Formula & Symmetry & System & Theory & Remark & Result \\
\hline
CH3CH2I* → C2H5* + I* on Mo(110) precovered with 10.7 F/nm² & - & in-plane cell area 1.12 nm² & harmonic transition-state theory on rev-vdW-DF2 & this method missed its lab check on clean surfaces' barriers; the layer has a lower arrangement that the search missed; the layer rearranges into a higher form than its reference, and a lower one may exist; any barrier to entering the layer is left out; further bonds break past the saddle & log₁₀ of the reaction probability per gas-surface collision at 300 °C, without blocking by the layer 0.0 \\
oxygen interstitial close to the amorphous Al2O3/amorphous InGaZnO4 interface & - & depth of 5.0 Å in amorphous Al2O3 from interface 2, 1 O neighbor(s) in charge state +2, 3 Al neighbor(s) in charge state -2 & hybrid DFT (HSE06) & one site in one model; a metastable level; the glass itself may hold the carrier; its depth differs with its charge; this method missed its lab check & thermodynamic charge-state transition energy (+1/0) measured from the valence band top of amorphous InGaZnO4 0.88 eV; E_C − E_t (+1/0, a-InGaZnO4) 1.74 eV; thermodynamic charge-state transition energy (+1/0) measured from the valence band top of amorphous Al2O3 0.58 eV; E_C − E_t (+1/0, a-Al2O3) 4.86 eV \\
hexagonal La2O3 & P-3m1 & Ir on La's site & DFT (r2SCAN) & - & net atomic charge of Ir from Bader analysis, defect charge state -2 0.46 e; net atomic charge of Ir from Bader analysis, defect charge state -4 -0.43 e \\
adsorbed O2 on Ir(111) (cyclopentadienyl precoverage 1.9 nm⁻²) & - & in-plane cell area 1.61 nm² & r2SCAN+rVV10//rev-vdW-DF2 & the same calculation in rev-vdW-DF2 missed its lab check on clean surfaces; an adsorbed state may be short-lived; the layer has a lower arrangement that the search missed & E_ads (negative if bound) -1.64 eV \\
In adatom on freestanding pristine 1H-WSe2 monolayer, biaxially stretched by 2% & - & - & r2SCAN+rVV10 & this method missed its lab check & E_sheet + E_free atom − E_sheet+atom at the most stable site 1.09 eV; transition-state energy relative to the isolated atom, for passage through the sheet 3.36 eV; relative energy of the deepest site (zero: In atom in its bulk) 1.56 eV; energy at the through-sheet saddle point with respect to bulk indium 6.01 eV \\
P migration toward the interior of Al3Sc at its Al/Sc-terminated (111) facet & - & 1.1 P/nm², most stable surface site → most stable subsurface site within the top 2.15 Å & rev-vdW-DF2 + harmonic transition-state theory & not checked against measurements; the saddle leads to a state with a displaced host atom & log₁₀(k/s⁻¹) at 200 °C -4.1; log₁₀(k/s⁻¹) at 300 °C -1.2; log₁₀(k/s⁻¹) at 400 °C 0.9 \\
amorphous SrTiO3 & - & reaction Sr-O + NH3 → Sr-NH2 + H-O of one molecule with one Sr-O bond, at one 2.41 Å bond picked for a low transition state, with the attacked Sr bonded to 7 O, and the leaving O to 2 Ti and 1 Sr at angles of 106° and 159° to the bond & r2SCAN+rVV10 & barely checked against measurements; a learned potential made the glass; other bonds change too; probably about 0.2 eV too low, to judge by coupled cluster on molecules; the search is unsure in glasses with a metal; the attacked bond doesn't fully break & transition state energy E_TS (referenced to the free gas and pristine glass) 0.39 eV \\
β-trisilicon tetranitride & P6_3/m & B-for-Si substitution next to a C-for-Si substitution, total magnetic moment 2 μB for q = +1 and 1 μB for q = 0, metastable configuration at q = 0 & hybrid DFT (HSE06) & such energies were too low in their lab check & vertical PL energy, conduction band electron captured by the defect at q = +1 3.84 eV; vertical absorption energy for exciting a valence band electron to the defect at charge +1 1.92 eV \\
gallium monophosphide (GaP) & - & Hg-for-Ga substitution, charge 0, spin 1/2, about Cs symmetry, nucleus: P with 4 Ga at 2.35 to 2.37 Å, 3.76 Å from the atom with the most spin & DD-PBE0 on HSE06 geometries & probably depends on the cell's size; sensitive to the k-mesh; the isotropic part lacks core polarization & ³¹P isotropic hyperfine interaction a_iso 8.55 MHz; ³¹P dipolar HFC A_dip (A∥ = A_iso + 2A_dip) 11.4 MHz \\
carborundum (SiC) & P6_3mc & B4 structure, tensile axis ∥ [10-10], uniaxial stress state & DFT (r2SCAN) & - & relative change in volume ΔV/V_0 under 1% tensile strain 0.7 %; relative change in volume ΔV/V_0 under 2.5% tensile strain 1.9 %; relative change in volume ΔV/V_0 under 5% tensile strain 3.9 %; relative change in volume ΔV/V_0 under 7.5% tensile strain 5.9 %; relative change in volume ΔV/V_0 under 10% tensile strain 8.0 %; relative change in volume ΔV/V_0 under 12.5% tensile strain 10.2 % \\
insertion channel of the gas-phase GeH2 + Al(CH3)2Cl reaction leading to Al(GeH2CH3)(CH3)Cl & - & - & r2SCAN-D4//ωB97X-D3(BJ) & - & enthalpy change of the reaction at 298 K -177.2 kJ mol⁻¹ \\
shorted FeCAP made of (001)-oriented Pca21 Hf0.5Zr0.5O2 and W(110) electrodes & - & 8 cation planes thick, ordered alloy, bcc W strained to fit the film, abrupt single-domain model, polarization counted from cubic fluorite, with Pt in place of the metal of the electrode's first plane at its top interface, polarized toward the top interface, planes counted from the interface that the polarization points away from & r2SCAN+rVV10 & not checked against measurements; an electrode reconstructed & mean net Bader charge on the cations of cation layer 1 2.47 e; mean net Bader charge on the cations of cation layer 2 2.67 e; mean net Bader charge on the cations of cation layer 3 2.67 e; mean net Bader charge on the cations of cation layer 4 2.67 e; mean net Bader charge on the cations of cation layer 5 2.67 e; mean net Bader charge on the cations of cation layer 6 2.67 e \\